Compound, Symmetry, Case, Method, Remark, Result
AgPt2 (10-11), No. 164, t_film = 13.6 Å, r2SCAN+SOC, -, calculated electronic band gap 0.00 eV
Ga8Pd4Y, No. 12, "neutral palladium vacancy, supercell size: 26 atoms", HSE06, -, density of states N(E) averaged over approximately EF ± 0.4 eV 0.266 states/eV per atom
PdFeSb4 (010), No. 14, t_film = 12.7 Å, HISS, doubtful: it includes the strain energy of another functional's geometry, E_surf 0.63 J/m2
MoRuIrO6, P3m1, -, SevenNet-l3i5 (machine-learned potential), -, compression modulus 301 GPa
Cu5Rh4, No. 139, -, PET-OMAD-S (machine-learned potential), -, formation enthalpy 0.07 eV per atom
CaGe3S4, No. 6, -, HSE06, -, calculated widest band gap in the vicinity of the Fermi level 1.085 eV; calculated gap between the highest occupied and lowest unoccupied levels 1.085 eV
CuZr4C2N (11-20), No. 166, t_film = 8.2 Å, HISS, doubtful: it includes the strain energy of another functional's geometry, E_surf 2.63 J/m2
Pt2YBaP2 (11-20), No. 164, t_film = 4.1 Å, HSE06, doubtful: it includes the strain energy of another functional's geometry, E_surf 1.08 J/m2
D022 Pd3Ta, -, "substitutional manganese impurity at the palladium site (site 1 of 2), site fraction 1/27", HSE06, -, density of states N(E) averaged over approximately EF ± 0.4 eV 0.295 states/eV per atom; electron spin polarization in an energy window around EF -6.26 %; total spin magnetic moment of the cell 4.773 μ_B; maximum spin magnetic moment on a single atom 4.413 μ_B
ZnIr2Y3Mg3, No. 157, -, r²SCAN, -, density of states N(E) averaged over approximately EF ± 0.4 eV 0.610 states/eV per atom
FeMnCaSi2 (100), No. 119, t_film = 3.8 Å, PBEsol, doubtful, magnetic moment per atom 0.93 Bohr magnetons per atom
NiY5Se4 (100), No. 87, t_film = 8.9 Å, r2SCAN+rVV10, -, work function Φ 2.82 eV
In5Ag, -, "(010) thin film, t ≈ 13 Å, outermost In atoms replaced with Cd", PBEsol, -, mean NN distance 3.065 Å; thickness d from the bottommost to the topmost atom 10.98 Å; shortest interatomic distance between a substituted site and the remainder of the film 3.013 Å
AlMo2 (10-11), No. 164, t_film = 6.6 Å, HSE12s, -, work function Φ 3.90 eV
ZnSiO3, Ibam, "As substituting for Zn, 1 in 8", PBEsol, -, substitution energy 3.77 eV
AlInAsSb, No. 8, "neutral indium vacancy (next to 3 As and 1 Sb), 32-atom supercell, elemental reference states", LDA, doubtful: it includes the strain energy of another functional's geometry, formation energy E_f 3.18 eV